| compound | space group | functional | volumetric mass density [g cm⁻³] | atomization energy per atom [eV/atom] | D(E_F) [per eV per atom] |
|---|---|---|---|---|---|
| ThNi₂In₂ | P2₁/m | r2SCAN | 9.64 | 4.39 | 0.543 |